PBE gives monoclinic Ti₂ZrPb₃O₉ in Pm, No. 6 (-0.8% biaxial strain in the (010) plane) (remark: doubtful) a hole eff. mass (directional harmonic avg.) of 0.581 m₀.
PBEsol predicts that rutile (TiO₂) has a hole eff. mass (directional harmonic avg.) of 2.908 m₀. When TiO2 (anatase, I41/amd) is measured, the hole mass is 0.8 m_e (298 K).
LDA predicts that trigonal Al₃Ga₅Se₆S₂ in P3m1, No. 156 (+2% biaxial strain in the (0001) plane, other dimensions held) has a hole eff. mass (directional harmonic avg.) of 0.224 m₀.
TPSS predicts that monoclinic TaScPb₂S₆ in C2/m, No. 12 has a hole eff. mass (directional harmonic avg.) of 0.491 m₀.
LDA gives triclinic In₂Sc₂YN₅ in P1, No. 1 a hole eff. mass (directional harmonic avg.) of 0.817 m₀.
vdW-DF predicts that trigonal CuRhCs₄C₄ in P3̄m1, No. 164 (remark: doubtful) has a hole eff. mass (directional harmonic avg.) of 0.921 m₀.
PBEsol+D3(BJ) gives trigonal AlGa₂As₃ in P3m1, No. 156 (+1.2% biaxial strain in the (0001) plane) a hole eff. mass (directional harmonic avg.) of 0.140 m₀.
PBEsol predicts that orthorhombic SnCdCs₂Br₅Cl in Amm2, No. 38 (at 2 GPa) (remark: doubtful: the gap is so narrow that the bands may be inverted) has a hole eff. mass (directional harmonic avg.) of 0.180 m₀.
r²SCAN predicts that trigonal La₂O₂Se in P3̄m1, No. 164 (+1% biaxial strain in the (10-10) plane, other dimensions held) has a hole eff. mass (directional harmonic avg.) of 1.005 m₀, a strain energy of 2.634 meV/atom and an avg. in-plane stress (+ = tension) of 2.155 GPa.
LDA gives tetragonal TaYO₄ in P4̄m2, No. 115 a hole eff. mass (directional harmonic avg.) of 1.329 m₀.
PBE gives a sheet of Bi2ScSbSe2Te4 (+1.5% biaxial strain in its plane) a hole eff. mass (directional harmonic avg.) of 1.007 m₀, a strain energy of 2.951 meV/atom and a mean in-plane stress (σ_xx + σ_yy)/2 (negative in compression) of 0.994 N/m.
PBE predicts that monoclinic Mo₃WS₄Te₄ in Pm, No. 6 (-3% biaxial strain in the (001) plane) has a hole eff. mass (directional harmonic avg.) of 2.780 m₀.